Simulation summary

harmonic transition-state theory on optB88-vdW//rev-vdW-DF2 predicts that SiF₃(a) → SiF₂(a) + F(a) on the Ir(211) facet (remark: the same calculation in rev-vdW-DF2 missed its lab check on barriers) has a log10(k_f/s⁻¹) at 200 °C of 1.1, a log10(k_f/s⁻¹) at 300 °C of 3.0, a log10(k_f/s⁻¹) at 400 °C of 4.4 and a lg(k_rev/s⁻¹) at 300 °C, site-normalised, unit coverages of 7.1.

harmonic transition-state theory on rev-vdW-DF2 gives CHC(O)CHC(C)O(a) → CC(O)CHC(C)O(a) + H(a) on the Mo(111) facet (remark: this method missed its lab check on barriers) a log10(k_f/s⁻¹) at 200 °C of 5.3, a log10(k_f/s⁻¹) at 300 °C of 6.7, a log10(k_f/s⁻¹) at 400 °C of 7.7 and a lg(k_rev/s⁻¹) at 300 °C, site-normalised, unit coverages of 6.3.